r2SCAN run on Σ39 (111) twist grain boundary in diamond-cubic Si (remark: from thin grains and few k-points, so it can be tenths of an eV off) finished: calculated gap energy Eg = 1.02 eV
HSE06 run on Σ13 (510)[001] symmetric tilt grain boundary in rock-salt MgO (remark: from thin grains and few k-points, so it can be tenths of an eV off) finished: calculated gap energy Eg = 5.09 eV, position of the highest occupied level relative to the bulk valence band edge = 0.00 eV, lowest unoccupied level relative to the bulk CBM = -1.46 eV
HSE06 on r2SCAN geometries run on GaAs (F-43m), in shear on (001) along [110], other stresses relaxed (remark: on a coarse k-mesh that may miss the band edges) finished: Eg at the highest stress reached with r2SCAN = 0.00 eV
r2SCAN run on Ge (germanium) (No. 227), shear plane (001), shear direction [110], remaining stresses zero (remark: on a k-mesh that may miss the band edges) finished: calculated E_gap (shear strain = 17.5%) = 0.00 eV, calculated E_gap (shear strain = 21%) = 0.00 eV, calculated E_gap (shear strain = 24.5%) = 0.00 eV, calculated E_gap (shear strain = 26.8%) = 0.00 eV, calculated E_gap (shear strain = 28%) = 0.00 eV, calculated E_gap (shear strain = 29.8%) = 0.00 eV